DFT results

We ran ωB97M-V//ωB97X-D3(BJ) on the protolysis reaction ScBr3(g) + CH3CH(CH3)OH(g) → Sc(CH3CH(CH3)O)Br2(g) + HBr(g) (remark: this method missed its lab check on transition metals' reaction enthalpies) and found that its reaction enthalpy at 298 K is 2.5 kJ/mol, its Gibbs energy of reaction at 100 °C and 1 bar is 6.4 kJ/mol, its Gibbs energy of reaction at 200 °C and 1 bar is 7.9 kJ/mol, its Gibbs energy of reaction at 300 °C and 1 bar is 9.4 kJ/mol and its Gibbs energy of reaction at 400 °C and 1 bar is 10.9 kJ/mol.
When Zn on the Al site at the Σ3 (111)[1-10] symmetric tilt grain boundary of CsCl-type NiAl (solute coverage of 7.04 nm⁻²) is calculated with LAK + Landauer transport (remark: the same calculation in r2SCAN missed its lab check on pure metals' clean boundaries; the solute hardly binds there; the solute's site lies off the boundary plane; may not be converged), the specific resistance added to the clean boundary's is 0.2 fΩ m², the specific resistance is 0.918 fΩ m², the mean electron reflection probability is 49.7 % and the Landauer conductance per area is 0.5415 ×10¹⁵ S/m².
When interstitial H near the interface of Al2O3 on Ge(001) (6.8 Å into the Ge from interface 2, the lower (001) face of Ge against Al2O3, bonded to 2 Ge at charge +1, bonded to 1 Ge at charge -1) is calculated with HSE06 hybrid DFT (remark: one site in one model; a metastable level; not converged with the cell's size; this method missed its lab check), the transition level above valence band of Ge (+1/0) is 0.43 eV, the transition level below conduction band of Ge (+1/0) is 0.24 eV, the transition level above valence band of amorphous Al2O3 (+1/0) is 2.68 eV, the transition level below conduction band of amorphous Al2O3 (+1/0) is 2.76 eV, the transition level above valence band of Ge (0/-1) is 0.27 eV and the transition level below conduction band of Ge (0/-1) is 0.39 eV.
We ran r²SCAN+rVV10 on the band of the bend of CH bonded to two C and Zr (mixed with the C-C stretch of CH bonded to two C and Zr; the 4th highest in wavenumber of 6 such; 2 modes per cell) at the reacting site after the step O-SiMe3* + ZrCp(NMe2)3 → O-Zr(C5H5)(NMe2)2* + SiMe3(NMe2) (earlier: SiMe3(NMe2) binds at O-H and loses NMe2 as HNMe2) on α-cristobalite SiO2(101) surface with 4.9 single silanol groups per nm² (slab model with a cell area of 1.6 nm²) (remark: the product may have lower forms) and found that its share of the named motion in the band is 55 %.
We ran HSE06 ΔSCF on r²SCAN+rVV10 geometries on a surface Zr atom (bonded to 6 O, and to S of the adsorbate; 1.3 Å below the adsorbate-free surface's top heavy atom) beside reacted BuSH (split into C4H9S (on Zr) and H (on O)) on clean m-ZrO2(-111) (θ = 0.75 nm⁻²) (remark: its lab check passed, but had no case like this; its calibration, in a metal, may not carry over; other products may be lower; less sure for a transition metal in a compound) and found that its core-level Zr 3d5/2 binding energy (from the vacuum level of the adsorbate-free surface, calibrated to one measured line) is 186.51 eV.
We ran harmonic transition-state theory on rev-vdW-DF2 on the reaction NiCp(NO)* → Ni(cyclo[CCHCHCHCH])(NO)* + H* on Si-terminated NiSi2(111) precovered with 7.8 H per nm² (periodic surface cell of 1.15 square nanometres) (remark: this method missed its lab check on clean surfaces' barriers; the surface itself rearranges; the layer rearranges into a higher form than its reference, and a lower one may exist; may be too fast, as any rise to the separated fragments isn't counted) and found that its log10 of the reaction probability per collision from the gas (300 °C, if the layer doesn't block it) is -12.2.
We ran LAK on r²SCAN geometries on an O atom (bonded to 3 In and 1 Zn; 3.02 Å from the defect) at interstitial H (charge -1; as a hydroxyl; nearest metals In at 2.7 Å, In at 2.8 Å, Zn at 2.9 Å, In at 3.2 Å and In at 3.3 Å) in amorphous oxide with a metal composition of In:Ga:Zn = 10:1:1 (remark: such values missed their lab check; a learned potential made the glass; it may ionize in a larger cell; metals trap two of the electrons, and in HSE06 such forms are almost never as stable as charge +1) and found that its quadrupole coupling C_Q of ¹⁷O is -1.21 MHz.
When threefold-coordinated Ge (three Ge neighbours) with added NH2, close to the interface of GeO2 on Ge(001) (located in Ge, interface 1 at a distance of 0.8 Å) is calculated with r2SCAN meta-GGA (remark: one site in one model; the site was built around H, so may be tight; a lower structure may be missing; not checked against measurements), the passivation reaction energy (negative if exothermic) exchanging atoms with N2 molecules and H2 molecules (Fermi level at mid-gap of Ge) is -0.94 eV and the passivation reaction energy (negative if exothermic) from NH3, releasing 1/2 H2 (Fermi level at mid-gap of Ge) is 0.05 eV.
When an O atom (bonded to 1 Ga and 2 Zn; 3.78 Å from the defect) at an O vacancy (charge 0; the missing O was bonded to 2 Ga and 1 Zn; nearest metals Ga at 1.5 Å, Ga at 1.6 Å, Zn at 3.3 Å, Ga at 3.3 Å and Ga at 3.5 Å) in amorphous Ga-Zn oxide (Ga:Zn = 2:1) is calculated with r2SCAN meta-GGA (remark: such values missed their lab check; a learned potential made the glass; the sign means little, as η is near 1), the quadrupole coupling C_Q of ¹⁷O is 4.40 MHz and the field-gradient asymmetry η is 0.99.
When Si at the Σ5 symmetric tilt GB in bcc W with boundary plane (310) and tilt axis [001] (interstitial site, solute coverage 3.15 atoms/nm²) is calculated with r2SCAN meta-GGA (remark: the solute changed the boundary's structure), the shortest Si-W distance is 2.45 Å, the Bader charge of the Si solute is -0.78 e and the expansion normal to the boundary, relative to the clean one is 0.28 Å.
We ran HSE06 hybrid DFT on the O-H pair (O_C–H_i) in 4H-SiC (k-type C site, M = 1 μB (q = 0), M = 0 μB (q = -1), metastable structure at q = 0) and found that its transition level above valence band (0/-1) is 2.89 eV and its transition level below conduction band (0/-1) is 0.25 eV.
We ran r2SCAN meta-GGA on an O atom (bonded to 2 In and 2 Zn; to 2 In and 1 Zn without the defect; 3.38 Å from the defect) at an O vacancy (charge +2; the missing O was bonded to 2 In and 2 Zn; nearest metals In at 2.4 Å, In at 2.4 Å, Zn at 2.5 Å, Zn at 2.5 Å and Zn at 2.8 Å) in amorphous In-Zn oxide (In:Zn = 1:2) (remark: such values missed their lab check; a learned potential made the glass; includes a lasting rearrangement of the glass) and found that its quadrupole coupling C_Q of ¹⁷O is 2.04 MHz and its field-gradient asymmetry η is 0.33.
We ran r²SCAN-D4/SMD//B3LYP-D4 on aqueous-phase scission of the silicon–germanium bond in SiH2(GeH3)-GeH3 (a molecular model for SiGe) by the F⁻ ion (no explicit water beyond the model, etchant concentration 1 mol·L⁻¹, associative mechanism) (remark: this method missed its lab check; with so few waters the separated reactants lie too high, so the etchant seems too reactive) and found that its Gibbs energy of the reactant complex relative to the separated reactants (25 °C) is 14.7 kJ/mol, its Gibbs energy of the intermediate relative to the separated reactants (adduct, 25 °C) is -41.2 kJ/mol and its Gibbs energy of the product complex relative to the separated reactants (25 °C) is -18.8 kJ/mol.
We ran PBEsol on HSE06 geometries on the B-In pair (B_Ga–In_Ga) in hexagonal GaN (charge +1, spin 1/2, about C1 symmetry, nucleus: N with 4 Ga at 1.95 Å, 2.97 Å from the atom with the most spin) and found that its isotropic ¹⁴N hyperfine coupling a is 3.31 MHz, its axial ¹⁴N hyperfine coupling b (A∥ = a + 2b) is 3.09 MHz, its quadrupole coupling eQVzz/h of ¹⁴N is 0.31 MHz and its net spin on the atom (in its Voronoi cell) is 0.058 electrons.
When an O atom (bonded to 2 In and 2 Zn; 3.63 Å from the defect) at an O vacancy holding one H (charge +1; as H on metal; the missing O was bonded to 3 In and 1 Zn; nearest metals In at 2.0 Å, In at 2.3 Å, Zn at 2.6 Å, In at 2.7 Å and In at 3.6 Å) in amorphous ternary oxide containing indium and zinc in a mole ratio of 1 to 3 is calculated with HSE06 on r²SCAN geometries (remark: such values missed their lab check; a learned potential made the glass; the sign means little, as η is near 1), the quadrupole coupling C_Q of ¹⁷O is 2.68 MHz.
When CdTe (space group F-43m) (in compression along [110], other stresses relaxed) is calculated with GGA-PBEsol (remark: past the first instability in r2SCAN), the true compressive stress (at 22% compressive strain) is 11.1 GPa and the true compressive stress (at 24% compressive strain) is 6.08 GPa.